Computed values

Li2SiF6 (space group P21212); HSE06; calculated least direct gap: 10.86 eV; density: 2.90 g/cm³; energy above competing phases: -60 meV/atom [experiment: Li2SiF6 (hexagonal, P321): density 2.8 g/cm³]
rhombohedral F6 Ru1 Tl1 (space group R-3, rhombohedral); r2SCAN+rVV10; calculated least direct gap: 1.58 eV
monoclinic Ba3 P14 (space group C2, monoclinic); HSE06; calculated least direct gap: 2.20 eV
CoVO3 (space group C2/m); r2SCAN; calculated least direct gap: 0.91 eV